Q: What does r²SCAN give for YCuSb2 [P4/nmm]?
A: The Drude plasma frequency is 5.1 eV, the v$_{F}$,rms is 0.85 ×10⁶ m/s, the N(E$_{F}$) for both spins is 0.32 per eV per atom, the total e–ph coupling constant is 0.43, the transport EPC parameter is 0.49 and the phonon energy at which the cumulative transport electron-phonon coupling reaches half its total is 14 meV.

Task: estimate the r²SCAN result for Mg$_{4}$RuIrGe$_{2}$ [P$\bar{6}$m2].
Answer: Drude plasma frequency 5.1 eV, v$_{F}$,rms 0.56 ×10⁶ m/s, logarithmic average phonon frequency ω$_{log}$ 13 meV, root-mean-square phonon energy ħω_2 weighted by electron–phonon coupling 18 meV, Eliashberg function moment 2∫ω α²F(ω) dω 180 meV² and phonon energy at 50% of the integrated e-ph coupling strength λ 11 meV

Task: estimate the PBEsol + spin-orbit coupling result for Nb$_{2}$AuSn [I4/mmm].
Answer: Drude plasma frequency 4.4 eV, v$_{F}$,rms 0.61 ×10⁶ m/s, N(E$_{F}$) for both spins 0.36 per eV per atom, total e–ph coupling constant 0.25, transport EPC parameter 0.25 and phonon energy at which the cumulative transport electron-phonon coupling reaches half its total 16 meV

Q: What does r²SCAN give for Sc$_{5}$Ru$_{4}$Pd [P4/mmm]?
A: The Drude plasma frequency is 5.5 eV, the v$_{F}$,rms is 0.60 ×10⁶ m/s, the logarithmic average phonon frequency ω$_{log}$ is 18 meV, the root-mean-square phonon energy ħω_2 weighted by electron–phonon coupling is 21 meV, the Eliashberg function moment 2∫ω α²F(ω) dω is 100 meV² and the phonon energy at 50% of the integrated e-ph coupling strength λ is 18 meV.

Q: What does PBEsol + spin-orbit coupling give for WAl12 [Im-3]?
A: The Drude plasma frequency is 3.5 eV, the v$_{F}$,rms is 0.52 ×10⁶ m/s, the N(E$_{F}$) for both spins is 0.30 per eV per atom, the total e–ph coupling constant is 0.31, the transport EPC parameter is 0.30 and the phonon energy at which the cumulative transport electron-phonon coupling reaches half its total is 28 meV.

Task: estimate the PBEsol + spin-orbit coupling result for Hf$_{4}$Al$_{3}$ [P6/mmm].
Answer: Drude plasma frequency 3.5 eV, v$_{F}$,rms 0.48 ×10⁶ m/s, N(E$_{F}$) for both spins 0.38 per eV per atom, total e–ph coupling constant 0.23, transport EPC parameter 0.25 and phonon energy at which the cumulative transport electron-phonon coupling reaches half its total 14 meV

Task: estimate the r²SCAN result for YPt$_{2}$Sn [P6$_{3}$/mmc].
Answer: Drude plasma frequency 4.8 eV, v$_{F}$,rms 0.65 ×10⁶ m/s, logarithmic average phonon frequency ω$_{log}$ 12 meV, root-mean-square phonon energy ħω_2 weighted by electron–phonon coupling 14 meV, Eliashberg function moment 2∫ω α²F(ω) dω 59 meV² and phonon energy at 50% of the integrated e-ph coupling strength λ 11 meV

Q: What does r²SCAN give for HoAu3Al7 [R-3c]?
A: The Drude plasma frequency is 3.6 eV, the v$_{F}$,rms is 0.70 ×10⁶ m/s, the logarithmic average phonon frequency ω$_{log}$ is 18 meV, the root-mean-square phonon energy ħω_2 weighted by electron–phonon coupling is 26 meV, the Eliashberg function moment 2∫ω α²F(ω) dω is 140 meV² and the phonon energy at 50% of the integrated e-ph coupling strength λ is 19 meV.

Q: What does r²SCAN give for YNi$_{4}$In [F$\bar{4}$3m]?
A: The Drude plasma frequency is 3.2 eV, the v$_{F}$,rms is 0.29 ×10⁶ m/s, the logarithmic average phonon frequency ω$_{log}$ is 17 meV, the root-mean-square phonon energy ħω_2 weighted by electron–phonon coupling is 19 meV, the Eliashberg function moment 2∫ω α²F(ω) dω is 79 meV² and the phonon energy at 50% of the integrated e-ph coupling strength λ is 16 meV.

Q: What does r²SCAN give for hcp Mg?
A: The Drude plasma frequency is 7.4 eV, the v$_{F}$,rms is 1.12 ×10⁶ m/s, the N(E$_{F}$) for both spins is 0.38 per eV per atom, the total e–ph coupling constant is 0.23, the transport EPC parameter is 0.20 and the phonon energy at which the cumulative transport electron-phonon coupling reaches half its total is 23 meV.
Measurements on it find an electron–phonon coupling constant of 0.29 (hcp, tunnelling, proximity tunnel effect).

Q: What does r²SCAN give for La$_{2}$Pd$_{2}$Ag [P4/mbm]?
A: The Drude plasma frequency is 3.5 eV, the v$_{F}$,rms is 0.38 ×10⁶ m/s, the N(E$_{F}$) for both spins is 0.77 per eV per atom, the total e–ph coupling constant is 0.61, the transport EPC parameter is 0.59 and the phonon energy at which the cumulative transport electron-phonon coupling reaches half its total is 7.9 meV.

Q: What does r²SCAN give for Li2PdGa [F-43m]?
A: The Drude plasma frequency is 7.6 eV, the v$_{F}$,rms is 0.94 ×10⁶ m/s, the N(E$_{F}$) for both spins is 0.34 per eV per atom, the total e–ph coupling constant is 0.44, the transport EPC parameter is 0.45 and the phonon energy at which the cumulative transport electron-phonon coupling reaches half its total is 13 meV.

Task: estimate the r²SCAN result for Ba2Bi [I4/mmm].
Answer: Drude plasma frequency 1.8 eV, v$_{F}$,rms 0.37 ×10⁶ m/s, N(E$_{F}$) for both spins 0.41 per eV per atom, total e–ph coupling constant 0.35, transport EPC parameter 0.40 and phonon energy at which the cumulative transport electron-phonon coupling reaches half its total 5.2 meV

Task: estimate the r²SCAN result for HfCuGe2 [P4/nmm].
Answer: plasma frequency along the a axis 5.4 eV and c-axis plasma frequency 3.8 eV

Q: What does r²SCAN give for Sr$_{2}$Pd$_{6}$As$_{3}$ [P$\bar{6}$2m]?
A: The Drude plasma frequency is 2.7 eV, the v$_{F}$,rms is 0.49 ×10⁶ m/s, the logarithmic average phonon frequency ω$_{log}$ is 12 meV, the root-mean-square phonon energy ħω_2 weighted by electron–phonon coupling is 15 meV, the Eliashberg function moment 2∫ω α²F(ω) dω is 35 meV² and the phonon energy at 50% of the integrated e-ph coupling strength λ is 12 meV.

Task: estimate the r²SCAN result for Pd$_{4}$Se [P$\bar{4}$2$_{1}$c].
Answer: Drude plasma frequency 2.6 eV, v$_{F}$,rms 0.31 ×10⁶ m/s, logarithmic average phonon frequency ω$_{log}$ 12 meV, root-mean-square phonon energy ħω_2 weighted by electron–phonon coupling 14 meV, Eliashberg function moment 2∫ω α²F(ω) dω 60 meV² and phonon energy at 50% of the integrated e-ph coupling strength λ 12 meV

Task: estimate the r²SCAN result for YNiP [P6$_{3}$/mmc].
Answer: Drude plasma frequency 3.7 eV, v$_{F}$,rms 0.42 ×10⁶ m/s, logarithmic average phonon frequency ω$_{log}$ 20 meV, root-mean-square phonon energy ħω_2 weighted by electron–phonon coupling 24 meV, Eliashberg function moment 2∫ω α²F(ω) dω 190 meV² and phonon energy at 50% of the integrated e-ph coupling strength λ 19 meV

Q: What does PBEsol + spin-orbit coupling give for LaSbTe [P4/nmm]?
A: The plasma frequency along the a axis is 5.0 eV and the c-axis plasma frequency is 1.9 eV.

Task: estimate the r²SCAN result for PtGe$_{2}$ [Pnnm].
Answer: plasma frequency along the a axis 3.9 eV, plasma frequency along the b axis 5.2 eV and c-axis plasma frequency 3.8 eV

Q: What does r²SCAN give for Cu$_{7}$Ag [Pmmm]?
A: The Drude plasma frequency is 8.6 eV, the v$_{F}$,rms is 1.10 ×10⁶ m/s, the logarithmic average phonon frequency ω$_{log}$ is 17 meV, the root-mean-square phonon energy ħω_2 weighted by electron–phonon coupling is 19 meV, the Eliashberg function moment 2∫ω α²F(ω) dω is 49 meV² and the phonon energy at 50% of the integrated e-ph coupling strength λ is 18 meV.

Q: What does r²SCAN give for Ti$_{4}$GeC$_{3}$ [P6$_{3}$/mmc]?
A: The Drude plasma frequency is 3.8 eV, the v$_{F}$,rms is 0.46 ×10⁶ m/s, the logarithmic average phonon frequency ω$_{log}$ is 34 meV, the root-mean-square phonon energy ħω_2 weighted by electron–phonon coupling is 46 meV, the Eliashberg function moment 2∫ω α²F(ω) dω is 610 meV² and the phonon energy at 50% of the integrated e-ph coupling strength λ is 35 meV.

Q: What does PBEsol + spin-orbit coupling give for TaIrGa [P$\bar{6}$2m]?
A: The Drude plasma frequency is 3.2 eV, the v$_{F}$,rms is 0.40 ×10⁶ m/s, the N(E$_{F}$) for both spins is 0.38 per eV per atom, the total e–ph coupling constant is 0.46, the transport EPC parameter is 0.52 and the phonon energy at which the cumulative transport electron-phonon coupling reaches half its total is 15 meV.

Q: What does PBEsol + spin-orbit coupling give for Sc3As2Te [P63/mmc]?
A: The plasma frequency along the a axis is 3.6 eV and the c-axis plasma frequency is 0.59 eV.

Q: What does r²SCAN give for CaNi$_{4}$As$_{3}$ [P4/mmm]?
A: The Drude plasma frequency is 4.5 eV, the v$_{F}$,rms is 0.41 ×10⁶ m/s, the N(E$_{F}$) for both spins is 0.71 per eV per atom, the total e–ph coupling constant is 0.56, the transport EPC parameter is 0.65 and the phonon energy at which the cumulative transport electron-phonon coupling reaches half its total is 10 meV.